Computed values

Q: What does PET-OMAD-S (machine-learned potential) give for ordered GaSe1.75S0.25 (P1)?
A: The formation energy is -0.41 eV/atom.